Simulation summary

Q: What does DFT (r2SCAN) give for rhombohedral CaRh2IrGa4 [R-3m]?
A: The ρ × λ (worst axis) is 123 ×10⁻¹⁶ Ω m².

Task: estimate the DFT (r2SCAN) result for orthorhombic V3CoN [Cmcm].
Answer: formation enthalpy -0.64 eV/atom

Task: estimate the r²SCAN+rVV10 result for Rb2PbCeS4 [P2/m].
Answer: hole band mass in a direction inclined at 6° to [100] 0.47 m_0, effective mass of holes in the b direction 1.3 m_0 and mh at 6° to the (001) plane normal 3.4 m_0

Q: What does DFT (r2SCAN) give for tetragonal Li2CaPbF8 [I-4]?
A: The effective hole mass parallel to the ab plane is 22 m_0 and the effective mass of holes in the c direction is 3.9 m_0.

Q: What does DFT (r2SCAN) give for orthorhombic Sb2OSe2 [Cmc2_1]?
A: The electron effective mass for density of states calculations is 0.43 m_0, the electron effective density of states (Nc) at room temperature is 7.2e+18 cm^-3, the spacing of the two lowest CBs is 0.84 eV, the hole effective mass is 0.58 m_0, the hole DOS effective mass is 0.89 m_0 and the Nv at room temperature is 2.1e+19 cm^-3.

Task: estimate the DFT (r2SCAN) result for monoclinic Sr2BN2I [P2_1/m].
Answer: mean atoms-in-molecules (AIM) basin volume for Sr 19.8 Å^3, mean atoms-in-molecules (AIM) basin volume for B 4.0 Å^3, mean atoms-in-molecules (AIM) basin volume for N 24.1 Å^3 and mean atoms-in-molecules (AIM) basin volume for I 53.0 Å^3

Q: What does r²SCAN+rVV10 give for monoclinic Rb2Sc2PaS6 [C2/m]?
A: The band-gap shift per unit pressure is -68.3 meV/GPa, the calculated derivative of the band gap with respect to ln V is 2.73 eV, the calculated logarithmic volume derivative of the minimum direct bandgap is 2.29 eV, the slope of ln(magnetic moment) vs. ln(volume) is 0.19 and the bulk modulus is 40.0 GPa.

Task: estimate the hybrid DFT (HSE06) result for tetragonal Ti2InSb3 [P-4m2].
Answer: calculated E_gap 0.00 eV

Task: estimate the r²SCAN+rVV10 result for monoclinic C12H14N8S2 [C2/c].
Answer: formation enthalpy 0.06 eV/atom

Q: What does r²SCAN shifted to the HSE06 gap give for orthorhombic NaPdUSe3 [Cmcm]?
A: The RI at 589 nm (along a) is 2.92, the index of refraction along b at a wavelength of 589 nm is 2.80 and the refractive index along the c axis at 589 nm is 2.22.

Q: What does DFT (r2SCAN) give for orthorhombic ZrCr2 [Cmcm]?
A: The magnetization is 0.021 T and the spin polarization at the Fermi level is -1 %.

Q: What does DFT (r2SCAN) give for orthorhombic MgInGa [Amm2]?
A: The unscreened free-electron (Drude) plasma energy is 8.72 eV, the minimum unscreened plasma energy over polarizations is 8.50 eV, the position of the lowest plasmon resonance is 12.25 eV, the LSPR quality factor −ε′/ε″ (λ = 633 nm) is 1.9, the solar absorptance of an opaque sample is 13 % and the visible transmittance T_vis at a film thickness of 10 nm is 14 %.

Task: estimate the DFT (r2SCAN) result for triclinic TlPd(SO4)2 [P-1].
Answer: electron effective mass for density of states calculations 14 m_0, electron effective density of states (Nc) at room temperature 1.3e+21 cm^-3, spacing of the two lowest conduction bands in the spin channel of the CBM 0.15 eV, hole effective mass 9.7 m_0, hole DOS effective mass 7.6 m_0 and Nv at room temperature 5.3e+20 cm^-3

Q: What does DFT (r2SCAN) give for hexagonal Y10RhAl3 [P6_3/mmc]?
A: The ρ × λ (worst axis) is 75.8 ×10⁻¹⁶ Ω m².

Q: What does DFT (r2SCAN) give for orthorhombic Sn(PO4)F [Pnma]?
A: The Vzz at the Sn nucleus is 18.2 ×10²¹ V/m², the (Vxx − Vyy)/Vzz at the Sn site is 0.19, the Vzz at the P nucleus is 0.82 ×10²¹ V/m², the (Vxx − Vyy)/Vzz at the P site is 1, the Vzz at the F nucleus is 14.0 ×10²¹ V/m² and the (Vxx − Vyy)/Vzz at the F site is 0.25.

Task: estimate the r²SCAN+rVV10 result for orthorhombic BaSrMgSe3 [Pnma].
Answer: formation enthalpy -2.05 eV/atom

Task: estimate the r²SCAN+U result for LiV2O4 [R-3m].
Answer: real part ε1 of the complex permittivity for 633 nm light 1.7 and imaginary dielectric function ε2(633 nm) 0.88

Q: What does hybrid DFT (HSE06) give for monoclinic HAs2PO6 [P2_1/c]?
A: The calculated Eg^dir is 5.72 eV and the calculated band gap in the presence of spin-orbit coupling is 5.43 eV.

Task: estimate the DFT (r2SCAN) result for tetragonal YCoCuGe2 [I-4m2].
Answer: real part ε1 of the complex permittivity for 633 nm light -0.95 and imaginary dielectric function ε2(633 nm) 17

Q: What does DFT (r2SCAN) give for orthorhombic Rb2Pd(NO2)2Cl2 [Cmce]?
A: The nearest-neighbour bond length d(N–O) is 1.24 Å, the nearest-neighbour bond length d(Pd–N) is 2.02 Å, the nearest-neighbour bond length d(Pd–Cl) is 2.34 Å and the nearest-neighbour bond length d(Rb–O) is 3.06 Å.

Task: estimate the r²SCAN+U+rVV10 result for monoclinic CsRb2Cu2Cl6 [C2/m].
Answer: current spin polarisation P -100 %

Task: estimate the DFT (r2SCAN) result for monoclinic LaY2Co4Ga2 [C2/m].
Answer: stiffness coefficient c44 52.2 GPa, stiffness coefficient c55 22.6 GPa, stiffness coefficient c66 31.2 GPa, stiffness coefficient c15 -3.4 GPa, stiffness coefficient c25 13.2 GPa and stiffness coefficient c35 19.1 GPa

Task: estimate the DFT (r2SCAN) result for monoclinic SrPdP6 [C2/m].
Answer: average electron effective mass 0.23 m_0

Task: estimate the DFT (r2SCAN) result for TiNb2Sn [Ama2].
Answer: net spin moment 0.00 μB/atom